Calculated properties

compound & space group & method & mean atomic volume [Å3/atom] \\
\hline
Ti$_3$V$_2$Si$_3$ & P6$_3$/mcm, no. 193 & DFT-PBEsol & 14.0 \\